Computed values

the reactant complex of the gas-phase protolysis Ta(OH)Cl4 + H2O → Ta(OH)2Cl3 + HCl, singlet | ωB97X-D3(BJ) | H-Cl distance (bond that the reaction forms) 2.71 Å | H-Cl Mayer bond order (bond that the reaction forms) 0.00
β-ZrF4(-111), reaction Zr(OCH3)2* + F* + CH3OH(g) → Zr(OCH3)3* + HF(g) at a top Zr atom (originally bonded to 6 F), 1.80 nm² cell | ωB97M-V//r2SCAN+rVV10 (remark: not checked against measurements; a state may be metastable) | reaction energy of the ligand's uptake 0.37 eV
perovskite BaTiO3 with 1 Mg for Ti and 1 O vacancy in 8 formula units, lowest arrangement found, stress-free, space group Cm, pseudocubic axes a ≤ b ≤ c | r2SCAN+rVV10 (remark: not checked against measurements; the cell is polar, so this may be a frozen ferroelectric's response; includes local shifts around the defects) | ionic polarization from formal charges 13.7 μC/cm²
AlN, Hf atom occupying an Al lattice site (Hf_Al), q = 0, S = 1/2, approximate Cs symmetry | r2SCAN on HSE06 geometries | net spin on all the Al atoms 0.35 electrons | net spin on all the Hf atoms 0.32 electrons | net spin on all the N atoms 0.34 electrons
Pt diffusion along the Σ5 (210)[001] symmetric tilt grain boundary in fcc Ir | r2SCAN (remark: this method missed its lab check) | energy of the substitutional Pt above the most stable state of Pt there 0.00 eV | energy of the pair of substitutional Pt and a vacancy on Ir sites above the most stable state of Pt there 1.28 eV | energy of the Pt interstitial or interstitialcy above the most stable state of Pt there 1.95 eV
diffusion of the interstitial F along the (114)[1-10] symmetric tilt grain boundary in C11b WSi2 | r2SCAN (remark: not checked against measurements; some host atoms leave their sites in the lowest form) | migration barrier (along [1-10]) 1.79 eV | migration barrier (along [22-1]) 1.80 eV | migration barrier in the easiest direction minus the bulk's 1.47 eV | migration barrier in the easiest direction minus the bulk's, plus the segregation energy -2.01 eV
non-crystalline In–Ga–Zn oxide with [In]:[Ga]:[Zn] = 3:1:1, In atom (bonded to 6 O; 3.77 Å from the defect) at interstitial H (charge -1; as H on metal; nearest metals Zn at 1.7 Å, In at 1.8 Å, Zn at 2.8 Å, Ga at 3.1 Å and In at 3.2 Å) | r2SCAN (remark: not checked against measurements; a learned potential made the glass; usually not the lowest form at this charge; without the cell's charged background, about 0.2 eV higher per unit of positive charge; with the core hole its sign may differ) | initial-state In 1s binding-energy shift (relative to its element's mean in the defect-free film) -0.15 eV | initial-state In 1s binding-energy shift (relative to the same atom without the defect) -0.12 eV
ZrO₂ (polar orthorhombic, Pca2_1) co-doped with Y on 12.5% and Si on 6.25% of cation sites, with charge-compensating vacancies on 3.12% of the O sublattice, σ = 0, Zr₂₆Y₄Si₂O₆₂ SQS (one configuration), monodomain, direction 1 = longest axis, direction 3 = +P defined from the fluorite structure | r2SCAN+rVV10 (remark: not checked against measurements) | elastic constant C11 309 GPa | elastic constant C22 359 GPa | elastic constant C33 350 GPa | elastic constant C23 120 GPa | elastic constant C13 106 GPa | elastic constant C12 126 GPa
monolayer WSe₂, one impact of a neutral 25 eV H atom, incident along the normal, aimed at a point 0.1 Å from the highest W atom, on a line that passes 1.84 Å from Se at the top and 1.87 Å from Se at the top, slab at 0 K | r2SCAN molecular dynamics (remark: not checked against measurements; one trajectory, not a mean) | kinetic energy of the reflected H 24.46 eV | share of its energy that the reflected H keeps 97.9 % | exit angle of the reflected H (from the normal) 16 degrees | scattering angle of the reflected H (from its incident direction) 164 degrees
CuAu-type InGaAs₂, Be–Te defect pair (Be_Ga–Te_As), In and Ga in alternate (001) planes (the real alloy is mostly random), charge 0, Cs symmetry, local vibrational mode: the 2nd highest of 3 | r2SCAN | harmonic wavenumber 460 cm-1 | harmonic wavenumber (64-site cell, one k-point) 448 cm-1
cleavage of Cu(C₂H₅)* into Cu(C₂H₄)* and H* on the Al/Cu-terminated (101) surface of θ-phase CuAl₂ | optB88-vdW//rev-vdW-DF2 (remark: the same calculation in rev-vdW-DF2 missed its lab check) | activation barrier from the adsorbed reactant 1.09 eV
a-GaZnO (Ga:Zn = 5:1), O atom (neighbours Ga at 1.86 Å (which has 4 O), Ga at 1.90 Å (5 O), Ga at 1.99 Å (5 O)), defect-free, melt-quenched sample 5 | HSE06 ΔSCF on r2SCAN geometries (remark: not checked against measurements; a learned potential made the glass) | core-level O 1s binding-energy shift (relative to its element's mean in the defect-free film) 0.26 eV
perovskite BaTiO3 with 1 K for Ba and 1 Nb for Ti in 8 formula units, one quasi-random cell, stress-free, space group Cm | PBEsol (remark: not checked against measurements) | lowest zone-center optical phonon (40-atom cell, no LO-TO splitting) 96 cm-1 | highest zone-center optical phonon (40-atom cell, no LO-TO splitting) 797 cm-1
amorphous phase of InGaZnO₄ (270 K/ps quench), mean spectrum of 8 random O atoms, melt-quench model no. 6, without defects, 1 eV smearing, energy calibration from the experimental ZnO peak position | r2SCAN with half a core hole (remark: not checked against measurements; a learned potential made the glass) | peak cross-section of the O K-edge absorption (1st of 2 peaks) 1.01 Mb | peak cross-section of the O K-edge absorption (2nd of 2 peaks) 0.90 Mb
gaseous Co(MeCp)(C4H6), name: (butadiene)(methylcyclopentadienyl)cobalt | binary-encounter-Bethe (BEB) theory on G0W0 levels//ωB97X-D3(BJ) (remark: not checked against measurements) | total electron-impact ionization cross section at 8 eV 0.151 Å² | total electron-impact ionization cross section at 10 eV 1.11 Å² | total electron-impact ionization cross section at 12 eV 2.37 Å² | total electron-impact ionization cross section at 15 eV 5.24 Å² | total electron-impact ionization cross section at 20 eV 11.2 Å² | total electron-impact ionization cross section at 30 eV 20.2 Å²
a regular Si-O bond near the interface of HfO2 on Si(001), 0.1 Å into the Si from interface 2, the lower (001) face of Si against HfO2, total charge 0, reaction: Si-O + H2 → Si-H + H-O | r2SCAN+rVV10 (remark: one path at one site in one model; the products have a lower arrangement; not checked against measurements) | reverse barrier 0.65 eV | reaction energy (final less initial state) 1.63 eV
a-InZnO (In:Zn = 5:1), O atom (bonded to 2 In and 1 Zn; 3.00 Å from the defect) at interstitial H (charge -1; as H on metal; nearest metals In at 1.8 Å, In at 1.9 Å, Zn at 2.2 Å, Zn at 3.5 Å and In at 3.5 Å) | r2SCAN (remark: not checked against measurements; a learned potential made the glass; usually not the lowest form at this charge; without the cell's charged background, about 0.2 eV higher per unit of positive charge; with the core hole its sign may differ) | initial-state O 1s binding-energy shift (relative to its element's mean in the defect-free film) -0.62 eV | initial-state O 1s binding-energy shift (relative to the same atom without the defect) 0.14 eV
beta-Ga2O3 in C2/m, Ca on Ga's site next to interstitial Li, charge +1, spin 1/2, on the Ga site with 6 O at a mean 2.00 Å, about C1 symmetry, nucleus: Li with 4 O at 1.74 to 2.26 Å and 3 Ga at 2.34 to 2.54 Å, part of the defect, 5.21 Å from the atom with the most spin | r2SCAN on HSE06 geometries | isotropic ⁷Li hyperfine coupling a 0.00 MHz | axial ⁷Li hyperfine coupling b (A∥ = a + 2b) 0.17 MHz | quadrupole coupling eQVzz/h of ⁷Li -0.43 MHz | net spin on the atom (in its Voronoi cell) 0.000 electrons
amorphous SiO2 between TiN(001) electrodes with 1.7 more O per nm², Ti atom (bonded to 1 H at 1.74 Å and 6 N at 2.13 to 2.19 Å; bonded to the added H; 2.2 Å into the electrode from the electrode's outer plane) at interstitial H (3.2 Å into the electrode from the electrode's outer plane) in a stack | LAK ΔSCF on r2SCAN geometries (remark: atoms' shifts narrowly missed their lab check; one small model of the interface) | core-level Ti 2p binding-energy shift (relative to the same atom without the defect) -0.01 eV
a Ga vacancy near the interface of SiO2 on the polar faces of GaN, 1.2 Å into the GaN from interface 2, the N face, (000-1), of GaN against SiO2, at a site bonded to 4 N, Fermi level at the VBM of GaN, against α-Ga | HSE06 (remark: one site in one model; the defect moves or rebonds away from this site; not converged with the cell's size; an unsure charge correction; a hybrid's energy for a metal is a doubtful reference; not checked against measurements) | formation energy (charge -3) 11.84 eV
HfO2 in Pca21, Y on Hf's site next to Zr on Hf's site, charge 0, spin 1/2, about C1 symmetry, nucleus: Hf with 7 O at 2.08 to 2.21 Å, 2.13 Å from the atom with the most spin | DD-PBE0 on HSE06 geometries (remark: the electron may be partly the host's own; the isotropic part lacks core polarization) | isotropic ¹⁷⁷Hf hyperfine coupling a -15.9 MHz | axial ¹⁷⁷Hf hyperfine coupling b (A∥ = a + 2b) -0.52 MHz
V_O near the SiO₂/Si(001) interface, model 3, layer: amorphous SiO₂, distance from interface 1: 4.2 Å, bonded atoms: 2 Si | HSE06 (remark: one site in one model) | net spin moment (charge state 0) 0.00 μB | shortest distance across the vacancy, Si-Si (charge state 0) 2.42 Å
alpha-quartz GeO₂ in P3₁21, No. 152, Hf–H defect pair (Hf_Ge–Hᵢ), charge +1, C1 symmetry, local vibrational mode: the 2nd highest of 3, a bend or wag of H across its bond to O | HSE06 at r2SCAN's lattice | harmonic wavenumber 1286 cm-1
perovskite BaZrO3 with 2 Er for Zr and 1 O vacancy in 8 formula units, lowest arrangement found, stress-free, space group Pmm2, pseudocubic axes a ≤ b ≤ c | PBEsol (remark: the same calculation in PBEsol on the r2SCAN+rVV10 structure missed its lab check) | optical permittivity along a 4.78 | optical permittivity along b 4.71 | optical permittivity along c 4.78
Ca on Ga's site with added H near the interface of Al2O3 on GaN(0001), 3.3 Å into the GaN from interface 1, the Ga face, (0001), of GaN against Al2O3 | TASK (remark: one site in one model; one charge is only metastable; involves a charge at which the stack's own anions bond to each other; its depth differs with its charge; the same calculation in HSE06 missed its lab check) | transition level above valence band of GaN (+2/0) -0.34 eV
cubic Y₂O₃ in Ia3̄, No. 206, Ge–Zr defect pair (Ge_Y–Zr_Y), charge +1, spin 1/2, on the Y site with 6 O at a mean 2.28 Å and the Y site with 6 O at a mean 2.28 Å, about C1 symmetry, nucleus: O with 3 Y at 2.23 to 2.26 Å and 1 Ge at 2.46 Å, 2.46 Å from the atom with the most spin | r2SCAN on HSE06 geometries (remark: this charge is never the stable one; in a test radical the isotropic part was over 25% off the all-electron value) | isotropic ¹⁷O hyperfine coupling a -55.1 MHz | axial ¹⁷O hyperfine coupling b (A∥ = a + 2b) -14.7 MHz
MgZnO₂ (Pmc2₁) with 3.12% In on the Zn site, 6.6×10²⁰ In atoms/cm³, ordered-alloy model without spin-orbit coupling, periodic arrangement of neutral dopant atoms, undoped bulk r2SCAN cell dimensions | r2SCAN (remark: not checked against measurements) | shift of the valence band edge on doping (aligned at the host's cores) -0.017 eV | spectral weight kept by the valence band edge 96 % | share of the valence band edge on In 0.0 % | shift of the conduction band edge on doping (aligned at the host's cores) -0.142 eV | spectral weight kept by the conduction band edge 96 % | share of the conduction band edge on In 8.2 %
gaseous W(CO)4(PF3), name: tetracarbonyl(trifluorophosphine)tungsten | G0W0@ωB97X-D3(BJ)//ωB97X-D3(BJ) (remark: not checked against measurements) | binding energy of occupied level 13 (counted from the highest, with levels of like energy grouped) 17.4 eV | binding energy of occupied level 14 (counted from the highest, with levels of like energy grouped) 18.4 eV | binding energy of occupied level 15 (counted from the highest, with levels of like energy grouped) 18.5 eV | binding energy of occupied level 16 (counted from the highest, with levels of like energy grouped) 19.1 eV | binding energy of occupied level 17 (counted from the highest, with levels of like energy grouped) 19.3 eV | binding energy of occupied level 18 (counted from the highest, with levels of like energy grouped) 19.4 eV
a-InZnO (In:Zn = 1:2), Zn atom (neighbours O at 1.83, 1.88 and 1.99 Å; nearest metal Zn at 2.88 Å; 2.19 Å from the defect) at an O vacancy (charge +2; the missing O was bonded to 2 In and 1 Zn; nearest metals In at 2.1 Å, Zn at 2.2 Å, In at 2.3 Å, Zn at 2.6 Å and Zn at 3.2 Å) | LAK on r2SCAN geometries (remark: such values missed their lab check; a learned potential made the glass) | quadrupole coupling C_Q of ⁶⁷Zn 51.0 MHz | field-gradient asymmetry η 0.62
non-crystalline In–Ga–Zn oxide with [In]:[Ga]:[Zn] = 1:4:1, Ga atom (with a share of the trapped electrons; neighbours O at 1.88, 1.89 and 1.93 Å; nearest metal Ga at 2.60 Å; 1.42 Å from the defect) at an O vacancy (charge 0; the missing O was bonded to 3 Ga; nearest metals Ga at 1.4 Å, Ga at 1.7 Å, Ga at 2.4 Å, Ga at 3.5 Å and In at 3.6 Å) | r2SCAN (remark: such values missed their lab check; a learned potential made the glass; the sign means little, as η is near 1) | quadrupole coupling C_Q of ⁷¹Ga -14.3 MHz | field-gradient asymmetry η 0.90
bare hexagonal La2O3(0001), N atom (bonded to 2 C and Hf, and to La of the surface; one of 3 alike) of intact adsorbed HfCp(NMe2)3, coverage 0.83 per nm² | PBEsol ΔSCF on r2SCAN+rVV10 geometries (remark: not checked against measurements; a little less sure, as it converged slowly) | core-level N 1s binding-energy shift (relative to N bonded to 2 C and Hf in gaseous HfCp(NMe2)3, a mean over 3 such atoms) -0.50 eV
aqueous F⁻ + SiF₃-NHCH₃ (SiCN cluster model), fourth transition state of Si-N bond cleavage, 3 further explicit waters, etchant at 1 mol/L, associative path; at this point: Si-N breaks | B3LYP-D4/C-PCM | Si-N distance (bond to the leaving group) 3.226 Å | magnitude of the imaginary frequency 92 cm-1